DFT results

- α-cristobalite SiO2(101) with 4.9 single silanols per nm², band of the O-H stretch of weakly hydrogen-bonded OH bonded to Si (the higher in wavenumber of 2 such; one mode per cell) at the reacting site after the step O-MoOCl3* + NH3 → O-MoOCl2(NH2)* + HCl (earlier: MoOCl4 binds at O-H and loses Cl as HCl), 1.6 nm² cell: PBEsol (remark: not checked against measurements; the product may have lower forms; rough, from few k-points) IR intensity per cell summed over both in-plane directions 370 km/mol
- baddeleyite-type HfO2, barium–vacancy complex (BaHf–VO), 3-fold Hf-coordinated O site, mean distance 2.08 Å, total magnetic moment 0 μB for q = 0 and 1 μB for q = -1: DD-r²SCAN (remark: such values missed their lab check) E_opt (vertical), electron photoionization to the conduction band from charge -1 2.81 eV